Computed values

Bi1 Ge1 In1 [Cm] was studied in OFR2 (remark: doubtful: it includes the strain energy of another functional's geometry), where its formation energy from the elements equals 0.15 eV per atom. Mo3 Nb1 Ta1 Ti1 [P2$_{1}$/m] was studied in r2SCAN meta-GGA, where its formation energy from the elements equals -0.09 eV per atom.